Simulation summary

At the HISS level, an O vacancy near the interface of amorphous Al2O3 on amorphous SiO2 (2.6 Å into the amorphous Al2O3 from interface 1) (remark: one site in one model; includes a wider rearrangement of the stack; a lower structure may be missing; the same calculation in HSE06 missed its lab check) shows a transition level above valence band of amorphous Al2O3 (+2/0) of 4.81 eV.